Computed values

At the HSE06 at r²SCAN's lattice level, a C atom occupying an As lattice site in zinc-blende aluminium arsenide (space group F-43m) (defect with full tetrahedral symmetry, q = -1) shows a mean distance from C to 4 Al neighbours (for the defect's C, 64-site cell, one k-point) of 2.026 Å.